Simulation summary

NaF2, nanosheet by GGA-PBEsol => density of states within about 0.4 eV of the Fermi energy 0.207 states/eV per atom
SbB7N8 (Pmm2), on the lattice of AlB7N8 by PBE+D3(BJ) => density of states within about 0.4 eV of the Fermi energy 0.171 states/eV per atom
ZrCo6Ge6 (No. 191), strained +4.5% in shear between [0001] and [1-100] by PW91 => density of states within about 0.4 eV of the Fermi energy 0.760 states/eV per atom
Ge4Si5C3 (No. 156), 2 GPa by GGA-PBE (remark: doubtful) => density of states within about 0.4 eV of the Fermi energy 0.141 states/eV per atom
La2Ni7 (R-3m), +2% biaxial strain in the (0001) plane by WC => density of states within about 0.4 eV of the Fermi energy 0.945 states/eV per atom
PtPdSi (No. 215) by RPBE => density of states within about 0.4 eV of the Fermi energy 0.435 states/eV per atom
Ni2TeO6 (No. 136), lattice parameters set to Cr2TeO6 values by GGA-PBE => density of states within about 0.4 eV of the Fermi energy 0.482 states/eV per atom
Ge3N2P2 (No. 6) by AM05 => density of states within about 0.4 eV of the Fermi energy 0.128 states/eV per atom
NiO (No. 129) by LDA (VWN) => density of states within about 0.4 eV of the Fermi energy 0.904 states/eV per atom
SnSi7C4Ge4 (P3m1), -0.8% biaxial strain in the (0001) plane by GFN1-xTB (tight binding) => density of states within about 0.4 eV of the Fermi energy 0.099 states/eV per atom, E(ε) − E(0) 1.481 meV/atom, ⟨σ∥⟩ (tension positive) -1.627 GPa
NbSiCSn (No. 156) by GGA-PBE => density of states within about 0.4 eV of the Fermi energy 0.715 states/eV per atom
Cu3Au-type Pt3Mn, magnetic ordering: ferromagnetic by r²SCAN => density of states within about 0.4 eV of the Fermi energy 0.671 states/eV per atom, spin polarization P close to the Fermi level 13.46 %, maximum spin magnetic moment on a single atom 4.055 μB [measured: Pt3Mn (Pm-3m): ordered moment 3.6 μB (for Mn)]
Cd2As2O7 (Fd-3m), on the lattice of Cd2Sb2O7 by GGA-PBEsol => density of states within about 0.4 eV of the Fermi energy 0.164 states/eV per atom
Cu4SnBi10 (No. 160), lattice parameters set to Cu4SnSb10 values by GGA-PBE => density of states within about 0.4 eV of the Fermi energy 0.551 states/eV per atom
NbW2MoS8 (Pmm2), -1% biaxial strain in the (010) plane by LDA => density of states within about 0.4 eV of the Fermi energy 0.234 states/eV per atom
Hf2TaNbC4 (No. 10) by WC => density of states within about 0.4 eV of the Fermi energy 0.287 states/eV per atom